Simulation summary

Compound & Space group & Case & Functional & Density of states within about 0.4 eV of the Fermi level [states/eV per atom] \\
\hline
PdPt3GeSi3 & Pm & - & RPBE & 0.253 \\
Mo2GeSi3 & Amm2 & In substituting for Si (next to 3 Ge, 5 Mo and 2 Si), 16.7% In & PBEsol & 0.268 \\